Computed values

monoclinic Sr2CaPt8Pd (C2/m, #12), Sr_i (q = 0) center, 36-atom supercell, referenced to the pure elements / MACE-MPA-0 (machine-learned potential) / formation energy: 1.6 eV
Mg2PdBi (P4/mmm), neutral Pd vacancy, 32-atom cell / optB88-vdW / density of states within about 0.4 eV of the Fermi level: 0.349 states/eV per atom
monoclinic Ac2ZnMnO6 (C2/m, #12), V_O (q = 0) center (site 1 of 2), cell size N_atoms = 30 / PBEsol / net spin moment of the cell: 9 μB / largest spin moment on one atom: 2.828 μB
triclinic K2MgH4Cr2O10 (P-1, #2), Cl_O center (site 2 of 5), site fraction 1/20 / AM05 / net spin moment of the cell: 1 μB / largest spin moment on one atom: 0.800 μB
CaLa4Te5 (I4/mmm), neutral La-on-Ca antisite, 50-atom cell / MS-PBEl / density of states within about 0.4 eV of the Fermi level: 0.593 states/eV per atom
Y2GeAs, (010) surface slab, thickness ≈ 11 Å, indices referred to the ordered cell / optB86b-vdW / calculated band gap: 0.0 eV
orthorhombic Ta3NbRu2 (Amm2, #38) / HSE06 / transverse speed of sound in a polycrystal: 2.597 km/s / elastic Debye temperature: 341.5 K
trigonal CoPtCu4 (P-3m1, #164), (10-10) surface, 4.5 Å thin film / r2SCAN / surface energy: 1.9 J/m2
CaMg2Rh (Cmcm), neutral Ca vacancy, 32-atom cell / HSE06 / density of states within about 0.4 eV of the Fermi level: 0.396 states/eV per atom
rhombohedral Mg4YCu2 (R-3m, #166), (10-11) surface, 8.1 Å thin film / PBEsol / density of states within about 0.2 eV of the Fermi level: 0.603 states/eV per atom
Ni6Zn2Ge (P-62m), neutral Ni vacancy (13-fold site), 27-atom cell / SOGGA / density of states within about 0.4 eV of the Fermi level: 0.901 states/eV per atom
rhombohedral tin sesquiselenide (R-3c, #167) / PBEsol / lattice constant a: 6.978 Å / lattice constant c: 19.49 Å / density: 5.751 g/cm³ / mean distance to the nearest neighbour: 2.778 Å / shortest distance between two atoms: 2.778 Å